Computed values

| Crystal | Space group | Theory | Single-crystal elastic constant C44 [GPa] | Poisson's ratio (Voigt–Reuss–Hill average) | Polycrystalline P-wave velocity [km s⁻¹] | Aggregate shear-wave velocity V_S [km s⁻¹] | Debye temperature from elastic constants [K] |
|---|---|---|---|---|---|---|---|
| Pd4AuGaP | #123 | PET-OMat-S (machine-learned potential) | 44.73 | 0.352 | 4.437 | 2.122 | 284.4 |
| Cs4BeBi2 | R-3m | PET-OMat-S+D3(BJ) (machine-learned potential) | 3.96 | 0.279 | 1.948 | 1.078 | 96.30 |